Calculated properties

C10H15N3O8 (P1) by r²SCAN+rVV10 -> shortest H–O bond length 0.98 angstrom, shortest H–N bond length 1.03 angstrom, shortest C–H bond length 1.08 angstrom, shortest C–O bond length 1.22 angstrom, shortest C–C bond length 1.37 angstrom
RbTlBr2 (P4/mmm) by r²SCAN+rVV10 -> CBM effective mass 0.27 mₑ